First-principles data

compound	system	method	remark	shortest bond length between an Cl atom of the adsorbate and an Ga atom of the surface [Å]	shortest bond length between an Ta atom of the adsorbate and an N atom of the surface [Å]	largest change in Ta-Cl bond length on adsorption [Å]
TaCl5 adsorbed on bare GaN(10-10)	coverage 1.01 per nm², intact	r2SCAN+rVV10	partly dissociated, with a bond stretched by over 18%	2.25	2.05	0.425